Calculated properties

1. triclinic Bi2CdCoO6 (space group P1): r²SCAN+U EFG tensor eigenvalue V_zz for Cd 5.19 ×10²¹ V/m², asymmetry parameter η of the Cd EFG tensor 0.04, EFG tensor eigenvalue V_zz for Co 10.0 ×10²¹ V/m², asymmetry parameter η of the Co EFG tensor 0.31, Co quadrupolar coupling magnitude 102 MHz, highest ν_NQR(Co) 21.6 MHz
2. rhombohedral SnBiAs2 (space group R-3m): r²SCAN+rVV10 EFG tensor eigenvalue V_zz for As 0.76 ×10²¹ V/m², asymmetry parameter η of the As EFG tensor 0.00, As quadrupolar coupling magnitude 5.68 MHz, highest ν_NQR(As) 2.84 MHz
3. tetragonal TiV5Ir2 (space group P-4m2): r²SCAN EFG tensor eigenvalue V_zz for Ti 3.60 ×10²¹ V/m², asymmetry parameter η of the Ti EFG tensor 0.00, Ti quadrupolar coupling magnitude 21.5 MHz, highest ν_NQR(Ti) 4.61 MHz
4. tetragonal SrSbSe2F (space group P4/nmm): r²SCAN+rVV10 EFG tensor eigenvalue V_zz for Sr 3.17 ×10²¹ V/m², asymmetry parameter η of the Sr EFG tensor 0.00, Sr quadrupolar coupling magnitude 23.4 MHz, highest ν_NQR(Sr) 3.90 MHz, EFG tensor eigenvalue V_zz for Sb -16.9 ×10²¹ V/m², asymmetry parameter η of the Sb EFG tensor 0.00
5. trigonal La3Mg2Al (space group P-3m1): r²SCAN EFG tensor eigenvalue V_zz for Mg 0.08 ×10²¹ V/m², asymmetry parameter η of the Mg EFG tensor 0.00, Mg quadrupolar coupling magnitude 0.372 MHz, highest ν_NQR(Mg) 0.112 MHz, EFG tensor eigenvalue V_zz for Al -0.11 ×10²¹ V/m², asymmetry parameter η of the Al EFG tensor 0.00
6. tetragonal Pd9AuBi2 (space group P4/mmm): r²SCAN EFG tensor eigenvalue V_zz for Bi -3.91 ×10²¹ V/m², asymmetry parameter η of the Bi EFG tensor 0.00, Bi quadrupolar coupling magnitude 39.9 MHz, highest ν_NQR(Bi) 6.65 MHz
7. triclinic Zr3MoMn8 (space group P1): r²SCAN EFG tensor eigenvalue V_zz for Mo 3.15 ×10²¹ V/m², asymmetry parameter η of the Mo EFG tensor 0.31, Mo quadrupolar coupling magnitude 1.68 MHz, highest ν_NQR(Mo) 0.494 MHz
8. Sc2W3O12 (space group P2/c): r²SCAN EFG tensor eigenvalue V_zz for Sc -1.92 ×10²¹ V/m², asymmetry parameter η of the Sc EFG tensor 0.25, Sc quadrupolar coupling magnitude 10.2 MHz, highest ν_NQR(Sc) 2.17 MHz
9. Ca2VPt7P3 (space group I-4m2): r²SCAN EFG tensor eigenvalue V_zz for Ca -0.59 ×10²¹ V/m², asymmetry parameter η of the Ca EFG tensor 0.28, Ca quadrupolar coupling magnitude 0.583 MHz, highest ν_NQR(Ca) 0.124 MHz, EFG tensor eigenvalue V_zz for V 1.43 ×10²¹ V/m², asymmetry parameter η of the V EFG tensor 0.00
10. monoclinic AgAuTeS3 (space group P21/m): r²SCAN EFG tensor eigenvalue V_zz for Ag -9.18 ×10²¹ V/m², asymmetry parameter η of the Ag EFG tensor 0.40, EFG tensor eigenvalue V_zz for Te -81.9 ×10²¹ V/m², asymmetry parameter η of the Te EFG tensor 0.35
11. monoclinic Cu2FeBr6 (space group C2/c): r²SCAN+U+rVV10 EFG tensor eigenvalue V_zz for Cu -5.87 ×10²¹ V/m², asymmetry parameter η of the Cu EFG tensor 0.13, Cu quadrupolar coupling magnitude 31.2 MHz, highest ν_NQR(Cu) 15.7 MHz, EFG tensor eigenvalue V_zz for Fe -1.49 ×10²¹ V/m², asymmetry parameter η of the Fe EFG tensor 0.98
12. orthorhombic YSc2IO8 (space group Cmmm): r²SCAN EFG tensor eigenvalue V_zz for Y 19.2 ×10²¹ V/m², asymmetry parameter η of the Y EFG tensor 0.55, EFG tensor eigenvalue V_zz for Sc -2.36 ×10²¹ V/m², asymmetry parameter η of the Sc EFG tensor 0.10, Sc quadrupolar coupling magnitude 12.5 MHz, highest ν_NQR(Sc) 2.68 MHz
13. trigonal ScPd2ZnAl2 (space group P-3m1): r²SCAN EFG tensor eigenvalue V_zz for Sc -2.14 ×10²¹ V/m², asymmetry parameter η of the Sc EFG tensor 0.00, Sc quadrupolar coupling magnitude 11.4 MHz, highest ν_NQR(Sc) 2.43 MHz, EFG tensor eigenvalue V_zz for Pd 6.02 ×10²¹ V/m², asymmetry parameter η of the Pd EFG tensor 0.00
14. orthorhombic TiV2Ga3 (space group Cmmm): r²SCAN EFG tensor eigenvalue V_zz for Ti 2.59 ×10²¹ V/m², asymmetry parameter η of the Ti EFG tensor 0.10, Ti quadrupolar coupling magnitude 15.5 MHz, highest ν_NQR(Ti) 3.31 MHz, EFG tensor eigenvalue V_zz for V 1.93 ×10²¹ V/m², asymmetry parameter η of the V EFG tensor 0.15
15. monoclinic AuVI6 (space group C2/m): r²SCAN+U+rVV10 EFG tensor eigenvalue V_zz for V 5.47 ×10²¹ V/m², asymmetry parameter η of the V EFG tensor 0.97, V quadrupolar coupling magnitude 6.88 MHz, highest ν_NQR(V) 1.32 MHz
16. monoclinic KBeScF6 (space group P21/m): r²SCAN EFG tensor eigenvalue V_zz for K 0.64 ×10²¹ V/m², asymmetry parameter η of the K EFG tensor 0.37, K quadrupolar coupling magnitude 0.937 MHz, highest ν_NQR(K) 0.479 MHz, EFG tensor eigenvalue V_zz for Be 0.139 ×10²¹ V/m², asymmetry parameter η of the Be EFG tensor 0.76
17. Rb2AmO4 (space group I4/mmm): r²SCAN EFG tensor eigenvalue V_zz for Rb -1.17 ×10²¹ V/m², asymmetry parameter η of the Rb EFG tensor 0.09, Rb quadrupolar coupling magnitude 3.76 MHz, highest ν_NQR(Rb) 1.88 MHz
18. Ba5AlI5 (space group C2/m): r²SCAN+rVV10 EFG tensor eigenvalue V_zz for Al 0.96 ×10²¹ V/m², asymmetry parameter η of the Al EFG tensor 0.57, Al quadrupolar coupling magnitude 3.42 MHz, highest ν_NQR(Al) 0.970 MHz
19. tetragonal Zr5VAu2 (space group P-4m2): r²SCAN EFG tensor eigenvalue V_zz for V 2.68 ×10²¹ V/m², asymmetry parameter η of the V EFG tensor 0.02, V quadrupolar coupling magnitude 3.37 MHz, highest ν_NQR(V) 0.722 MHz
20. SrCa2PdPt8 (space group R-3m): r²SCAN EFG tensor eigenvalue V_zz for Sr 8.17 ×10²¹ V/m², asymmetry parameter η of the Sr EFG tensor 0.00, Sr quadrupolar coupling magnitude 60.2 MHz, highest ν_NQR(Sr) 10.0 MHz, EFG tensor eigenvalue V_zz for Ca 0.29 ×10²¹ V/m², asymmetry parameter η of the Ca EFG tensor 0.00
21. KTi6S8 (space group P-3): r²SCAN EFG tensor eigenvalue V_zz for K 4.01 ×10²¹ V/m², asymmetry parameter η of the K EFG tensor 0.00, K quadrupolar coupling magnitude 5.84 MHz, highest ν_NQR(K) 2.92 MHz, EFG tensor eigenvalue V_zz for Ti -2.40 ×10²¹ V/m², asymmetry parameter η of the Ti EFG tensor 0.98
22. rhombohedral K2AgAl3F12 (space group R-3m): r²SCAN EFG tensor eigenvalue V_zz for K -0.99 ×10²¹ V/m², asymmetry parameter η of the K EFG tensor 0.00, K quadrupolar coupling magnitude 1.44 MHz, highest ν_NQR(K) 0.720 MHz, EFG tensor eigenvalue V_zz for Ag 6.23 ×10²¹ V/m², asymmetry parameter η of the Ag EFG tensor 0.00
23. orthorhombic Sr3Ga2Si (space group Pnma): r²SCAN EFG tensor eigenvalue V_zz for Si 1.49 ×10²¹ V/m², asymmetry parameter η of the Si EFG tensor 0.50
24. monoclinic PdAuTe4 (space group C2/m): r²SCAN+rVV10 EFG tensor eigenvalue V_zz for Pd 1.27 ×10²¹ V/m², asymmetry parameter η of the Pd EFG tensor 0.27, Pd quadrupolar coupling magnitude 20.2 MHz, highest ν_NQR(Pd) 5.97 MHz
25. tetragonal Y2Pd4GaSn3 (space group P-4m2): r²SCAN EFG tensor eigenvalue V_zz for Y 2.79 ×10²¹ V/m², asymmetry parameter η of the Y EFG tensor 0.24, EFG tensor eigenvalue V_zz for Ga -3.78 ×10²¹ V/m², asymmetry parameter η of the Ga EFG tensor 0.00, Ga quadrupolar coupling magnitude 15.6 MHz, highest ν_NQR(Ga) 7.81 MHz
26. monoclinic KTl2AcBr6 (space group P21/c): r²SCAN+rVV10 EFG tensor eigenvalue V_zz for K 0.91 ×10²¹ V/m², asymmetry parameter η of the K EFG tensor 0.15, K quadrupolar coupling magnitude 1.33 MHz, highest ν_NQR(K) 0.667 MHz, EFG tensor eigenvalue V_zz for Tl 5.79 ×10²¹ V/m², asymmetry parameter η of the Tl EFG tensor 0.62
27. ScMgPt2 (space group Cmmm): r²SCAN EFG tensor eigenvalue V_zz for Sc 1.59 ×10²¹ V/m², asymmetry parameter η of the Sc EFG tensor 0.34, Sc quadrupolar coupling magnitude 8.44 MHz, highest ν_NQR(Sc) 1.79 MHz, EFG tensor eigenvalue V_zz for Mg -0.36 ×10²¹ V/m², asymmetry parameter η of the Mg EFG tensor 0.39
28. trigonal Cs3Ag2CaBr9 (space group P-3m1): r²SCAN+rVV10 EFG tensor eigenvalue V_zz for Ag -0.56 ×10²¹ V/m², asymmetry parameter η of the Ag EFG tensor 0.00, EFG tensor eigenvalue V_zz for Ca -0.49 ×10²¹ V/m², asymmetry parameter η of the Ca EFG tensor 0.00, Ca quadrupolar coupling magnitude 0.484 MHz, highest ν_NQR(Ca) 0.104 MHz
29. triclinic C12H8Br2CuN2O5 (space group P-1): r²SCAN+rVV10 EFG tensor eigenvalue V_zz for Cu 18.9 ×10²¹ V/m², asymmetry parameter η of the Cu EFG tensor 0.34, Cu quadrupolar coupling magnitude 100 MHz, highest ν_NQR(Cu) 51.2 MHz
30. cubic Ca3Co4Ga4 (space group I-43m): r²SCAN EFG tensor eigenvalue V_zz for Ca -5.31 ×10²¹ V/m², asymmetry parameter η of the Ca EFG tensor 0.00, Ca quadrupolar coupling magnitude 5.24 MHz, highest ν_NQR(Ca) 1.12 MHz, EFG tensor eigenvalue V_zz for Co -1.66 ×10²¹ V/m², asymmetry parameter η of the Co EFG tensor 0.38
31. Rh3In2Se2 (space group R-3m): r²SCAN EFG tensor eigenvalue V_zz for Rh 1.85 ×10²¹ V/m², asymmetry parameter η of the Rh EFG tensor 0.59, EFG tensor eigenvalue V_zz for Se -8.14 ×10²¹ V/m², asymmetry parameter η of the Se EFG tensor 0.00
32. tetragonal Ti2MnNiPt2Al2 (space group P-4m2): r²SCAN EFG tensor eigenvalue V_zz for Ti -0.72 ×10²¹ V/m², asymmetry parameter η of the Ti EFG tensor 0.97, Ti quadrupolar coupling magnitude 4.29 MHz, highest ν_NQR(Ti) 0.826 MHz, EFG tensor eigenvalue V_zz for Mn 0.00 ×10²¹ V/m², EFG tensor eigenvalue V_zz for Ni -0.07 ×10²¹ V/m²